formula & symmetry & case & functional & remark & result \\
\hline
cubic Sc2O3 & Ia-3 & Al on Sc's site, on the 8a site with 6 O neighbours at a mean 2.12 Å & r²SCAN with HSE06 band edges + a polaron self-interaction correction & - & zero-phonon line energy E$_{ZPL}$ for capture of an electron by the defect with charge +1 5.03 eV; relaxation energy for electron capture in charge state +1 1.14 eV; ⟨ħω⟩ (e⁻ capture, initial q = +1) 60 meV; HR factor S, lower limit (e⁻ capture, charge state +1) 18.8; configuration-coordinate crossing-point barrier for electron capture by the +1 charge state 3.33 eV; PL band width W(300 K) for electron capture by the +1 state 0.68 eV \\
amorphous InGaZnO$_{4}$ & - & O atom (bonded to 1 In, 1 Ga and 2 Zn; 3.12 Å from the defect) at an O vacancy holding one H (charge +1; as H on metal; the missing O was bonded to 3 In; nearest metals In at 2.0 Å, In at 2.1 Å, In at 2.3 Å, Zn at 3.1 Å and In at 3.1 Å) & r²SCAN & such values missed their lab check; a learned potential made the glass & ¹⁷O NMR quadrupolar coupling parameter C_Q 2.24 MHz; quadrupolar asymmetry 0.36 \\
gaseous FeCl(CO)3⁻ & - & triplet, anion of: tricarbonylchloroiron & ωB97X-D3(BJ) & - & q$_{Hirshfeld}$(Fe) -0.07 e; q$_{Hirshfeld}$(Cl) -0.43 e; Hirshfeld charge on each CO ligand -0.16 e; Hirshfeld spin density on Fe 2.01; Hirshfeld spin density on Cl 0.12; Hirshfeld spin population ρ$_{s}$ of each carbonyl -0.04 \\
adsorbed platinum cluster of 3 atoms on clean MgO(100) & - & unreacted with the surface & rev-vdW-DF2 & the same calculation in r2SCAN+rVV10 missed its lab check & energy of the heaped or upright form less the flat-lying form -0.89 eV \\